Simulation summary

KNa₂Au₃P₂ in R3̄m by SCAN0 -> calculated band gap 1.5 eV
In₂Sn₅(100) surface in Immm, 8.4 Å film by HSEsol -> calculated band gap 0.0 eV
Hf₂In₄Ga in P4/mbm by OFR2 -> calculated band gap 0.0 eV
magnesium boron nitride in P4/mmm by HSE06 -> calculated band gap 1.2 eV